When MgZrO<sub>3</sub> (space group R-3, rhombohedral) is calculated with r2SCAN meta-GGA, the average volume per atom is 11.6 Å3/atom. We ran r2SCAN meta-GGA on NbS (space group P-6m2) and found that its critical tensile strain ε<sub>c</sub> at peak stress is 40 % and its c-axis ideal tensile strength σ<sub>ideal</sub> is 55.0 GPa. When ordered InAs<sub>0.25</sub>P<sub>0.75</sub> (space group I-42m, tetragonal) is calculated with the RPA on the bulk modulus (on r²SCAN's orbitals), the B<sub>0</sub> (RPA) is 68 GPa. We ran r2SCAN meta-GGA on Fe<sub>2</sub>CoSn(111) surface (space group F-43m, cubic) and found that its γ<sub>surf</sub> is 1.72 J/m^2. We ran r2SCAN meta-GGA on MgPt2Si2 (space group P21/m) and found that its E<sub>form</sub> is -0.65 eV/atom. When B<sub>2</sub>O<sub>3</sub>-I is calculated with G0W0 from HSE06, the minimum direct G0W0 band gap (HSE06 starting point) is 11.05 eV and the minimum direct gap minus fundamental gap (G0W0 on HSE06) is 0.27 eV. We ran the RPA on formation and cohesion (on r²SCAN's orbitals) on BaSiN<sub>2</sub> (space group Cmce, orthorhombic) and found that its formation energy in the random phase approximation is -1.29 eV/atom and its RPA atomization energy per atom is 5.24 eV/atom. When SnSbSe (space group C2/m, monoclinic) is calculated with r²SCAN+rVV10, the incompressibility is 23 GPa. We ran r2SCAN meta-GGA on SrNiPdBi2 (space group P21/m) and found that its density ρ is 9.33 g/cm^3, its energy relative to competing phases is 45 meV atom⁻¹, its E<sub>coh</sub> is 3.51 eV/atom and its density of states at the Fermi level is 0.48 per eV per atom. When Ti<sub>4</sub>ZnSi<sub>7</sub> (space group I-4m2, tetragonal) is calculated with r2SCAN meta-GGA, the theoretical bandgap energy is 0.00 eV. We ran HSE06 hybrid DFT on Sr(SCN)<sub>2</sub> (space group C2/c, monoclinic) and found that its theoretical bandgap energy is 5.00 eV. When Ga<sub>2</sub>SnTe (space group I-42d, tetragonal) is calculated with r²SCAN+rVV10, the shear modulus is 27 GPa and the elastic modulus is 67 GPa. When Rb<sub>2</sub>K(CO<sub>3</sub>)F (space group C2, monoclinic) (element: F) is calculated with GGA-PBEsol, the change in mean ¹⁹F isotropic shielding with volume is 3.98 ppm per % and the maximum ¹⁹F shielding span is 27 ppm. We ran AFQMC on cohesion (with the RPA's size correction) on RbHSeO<sub>3</sub> (space group P-1, triclinic) and found that its E<sub>coh</sub> (AFQMC) is 3.65 eV/atom and its correlation share of E<sub>coh</sub> is 51 %. We ran HSE06 hybrid DFT on Dy<sub>3</sub>CrS<sub>6</sub> (space group Pnnm, orthorhombic) and found that its average volume per atom is 19.8 Å3/atom. We ran r2SCAN meta-GGA on SrZn<sub>2</sub>N<sub>2</sub> (space group P-3m1, trigonal) and found that its incompressibility is 122 GPa.